DFT results

Calculations on the (001) surface of Ca3Ag2F8 (P2/m) (9.6 Å film) with HSE03+SOC yield an E_vac − E_VBM of 7.20 eV.

Calculations on a neutral missing As atom (VAs) in In3AlP3As (Pmm2) (32 atoms/cell) with AK13 yield a total spin moment per cell of 0.999 μB and a largest local spin magnetic moment μ_spin of 0.123 μB.

With r2SCAN, we obtain for a substitutional Zn impurity at the Al site (ZnAl) in Ru3CuAl4 (P4/mmm) (12.5% Zn doping) a cell parameter a of 4.186 Å, a c lattice constant of 6.010 Å, an average of the 14 shortest interatomic distances from the doping site of 2.752 Å and an atomic volume change ΔΩ/Ω0 of -0.026 %.

Calculations on a neutral interstitial Li atom (Li_{i}) in GeSi4C5 (C2) (40-atom cell, μi = μi(pure element)) with PBEsol yield a formation enthalpy of 1.83 eV.